Calculated properties

r2SCAN+rVV10 predicts that a Sn atom (in a molecule with no bond to the surface; bonded to 4 N) of intact adsorbed Sn(NMe2)4 on α-cristobalite SiO2(101) with 2.4 OSiMe3 and 2.4 OH per nm² (coverage 0.61 per nm²) (remark: one of several forms of this termination; at best metastable, as a reacted form is lower) has a shortest bond length Sn-N of 2.03 Å, a longest bond length Sn-N of 2.08 Å and a height above the adsorbate-free surface's top heavy atom of 0.7 Å.